Simulation summary

[r2SCAN-D4//ωB97X-D3(BJ)] gas-phase reaction WCl₅ + CH₃CH₂OH → W(CH₃CH₂O)Cl₄ + HCl (remark: the same calculation in ωB97M-V missed its lab check on activation energies; strong spin-orbit coupling is left out): enthalpic barrier at 298 K from infinitely separated reactants along the doublet reaction path = -27.0 kJ mol⁻¹
[r2SCAN] C-type Y₂O₃, Al substitutional on Y next to a Zr substitutional on Y (AlY–ZrY), charge +2, C1 symmetry, atom: the defect's Al, with 4 O as neighbours: largest eigenvalue of the on-site force-constant matrix (all other atoms held fixed) = 18.5 eV/Å², middle eigenvalue of the on-site force-constant matrix with all other atoms held fixed = 16.9 eV/Å², on-site force constant along the softest direction (all other atoms fixed) = 16.3 eV/Å²
[PBEsol] hexagonal BN in P6₃mc, wurtzite phase, under uniaxial tensile stress in the [21̄1̄0] direction (remark: the same calculation in r2SCAN missed its lab check; in r2SCAN an instability sets in before the peak): ideal strength in tension (first peak of the true stress vs. strain curve) = 96.0 GPa
[r2SCAN] Si, S at a substitutional site next to Te at a substitutional site (SSi–TeSi), total spin moment of 1 μB in the +1 charge state and 0 μB in the 0 charge state (remark: depends on the cell's size): mass-weighted lattice relaxation ΔQ between the +1 and 0 charge states = 0.45 amu^½ Å, maximum atomic displacement between charge states +1 and 0 = 0.03 Å